- surface-fluorinated α-Al₂O₃(0001), 10.2 F nm⁻², ligand transfer F* + SiHCl(CH3)2 → H* + SiFCl(CH3)2, which hands H to a top Al atom (originally bonded to 2 O and 2 F), cell area 1.37 nm²: r²SCAN+rVV10 (remark: the starting site has a lower form) H-Al separation at the saddle point (bond formed in the reaction) 1.66 angstrom, Si-F separation at the saddle point (bond formed in the reaction) 1.95 angstrom, Si-H separation at the saddle point (bond broken in the reaction) 1.80 angstrom, F-Al separation at the saddle point (bond broken in the reaction) 1.76 angstrom, lower limit of the imaginary vibrational frequency at the transition state 113 cm-1